Relaxed structures from a DFT study of the reaction NH3(g) → NH2* + H* (dissociative adsorption) at the two atoms of one dimer (bare As and bare As) on clean GaAs(001)-c(4×4)β

They can include metastable forms and reference structures, such as a clean host or a free molecule. Learned potentials proposed many of the starting structures, and made any amorphous part.

A slab (As38Ga24H15N), relaxed in r2SCAN+rVV10 with the first 28 atoms held:
78
Lattice="11.2954 0 0 0 11.2954 0 0 0 27.5" pbc="T T F"
H 0.589 0.589 6
H 6.237 0.589 6
H 2.235 2.235 6
H 7.882 2.235 6
H 5.058 5.058 6
H 10.706 5.058 6
H 0.589 6.237 6
H 6.237 6.237 6
H 2.235 7.882 6
H 7.882 7.882 6
H 5.058 10.706 6
H 10.706 10.706 6
As 1.412 1.412 6.994
As 7.06 1.412 6.994
As 4.236 4.236 6.994
As 9.883 4.236 6.994
As 1.412 7.06 6.994
As 7.06 7.06 6.994
As 4.236 9.883 6.994
As 9.883 9.883 6.994
Ga 2.824 0 8.406
Ga 8.472 0 8.406
Ga 0 2.824 8.406
Ga 5.648 2.824 8.406
Ga 2.824 5.648 8.406
Ga 8.472 5.648 8.406
Ga 0 8.472 8.406
Ga 5.648 8.472 8.406
As 9.878 1.427 9.817
As 4.22 1.472 9.822
As 1.474 4.219 9.817
As 7.089 4.203 9.816
As 4.201 7.091 9.813
As 9.893 7.109 9.819
As 1.428 9.879 9.822
As 7.108 9.894 9.815
Ga 0.041 0.045 11.248
Ga 5.683 0.056 11.185
Ga 8.546 2.87 11.25
Ga 5.608 5.614 11.177
Ga 0.064 5.683 11.181
Ga 8.618 8.624 11.247
Ga 2.892 2.895 11.31
Ga 2.876 8.547 11.254
As 7.099 7.109 12.396
As 10.02 4.233 12.59
As 4.241 10.011 12.605
As 1.454 1.461 12.657
As 7.104 1.452 12.652
As 1.459 7.102 12.653
As 4.267 4.274 12.8
As 9.979 9.985 12.802
Ga 8.517 5.707 13.729
Ga 5.711 8.511 13.766
Ga 2.857 0.075 14.12
Ga 0.07 2.863 14.131
Ga 8.616 0.259 14.177
Ga 5.609 2.679 14.162
Ga 2.674 5.607 14.179
Ga 0.251 8.612 14.164
As 7.169 4.417 15.265
As 9.799 7.064 15.266
As 4.413 7.173 15.313
As 7.06 9.805 15.307
As 4.191 1.398 15.702
As 10.017 1.559 15.718
As 1.383 4.2 15.722
As 1.544 10.025 15.698
As 8.904 3.5 16.782
As 10.736 5.328 16.774
As 6.217 6.189 16.751
As 8.029 8.004 16.756
As 3.47 8.934 16.791
As 5.299 10.766 16.779
N 5.854 8.308 19.09
H 5.902 9.301 19.292
H 4.929 7.994 19.362
H 6.523 7.843 19.693
